formula  space group  case  method  remark  substitutional energy [eV]
Ga3In4As3Sb4  P1, No. 1  P-on-As substitution (next to 4 In), sublattice concentration 1/6  DFT (PBEsol)  -  0.0
α-tin  -  substitutional Nb, sublattice concentration 1/32  r2SCAN+SOC  doubtful: it includes the strain energy of another functional's geometry  3.2
GeBi2Te4  R-3m, No. 166  Be-on-Ge substitution, sublattice concentration 1/4  SevenNet-l3i5 (machine-learned potential)  doubtful: it includes the strain energy of another functional's geometry  0.3
Hf2NiAl3  P63/mmc  Mo substituting for Hf, 1 in 12  optB88-vdW  doubtful: it includes the strain energy of another functional's geometry  0.4
InSbSe  Cm, No. 8  Bi-on-Se substitution (site 2 of 2), sublattice concentration 1/12  rev-vdW-DF2  -  1.8
HgCdSSe  Cm, No. 8  Bi-on-S substitution (site 1 of 4), sublattice concentration 1/8  vdW-DF-cx  doubtful: it includes the strain energy of another functional's geometry  2.4
Sn2Pt2S5Se3  Pm  P substituting for S (site 2 of 5), 1 in 10  r2SCAN+D3(BJ)  -  1.7
rhombohedral barium bismuthate  R-3, No. 148  P-on-O substitution, sublattice concentration 1/18  HSE06 hybrid DFT  -  5.0
ZrTl4S4  C2/m, No. 12  P-on-S substitution (2-fold site), sublattice concentration 1/12  MACE-MPA-0 (machine-learned potential)  doubtful: it includes the strain energy of another functional's geometry  1.8
SnGa2CdO6  C2/c, No. 15  Sb-on-Sn substitution, sublattice concentration 1/4  r2SCAN meta-GGA  doubtful  1.7
Li4Cs2AsSb  Pmm2, No. 25  Pt-on-Li substitution (next to 1 As, 3 Li and 2 Sb), sublattice concentration 1/16  SOGGA  -  0.9
InZnCa  P31m, No. 157  Ag-on-Zn substitution, sublattice concentration 1/9  DFT (PBEsol)  -  0.0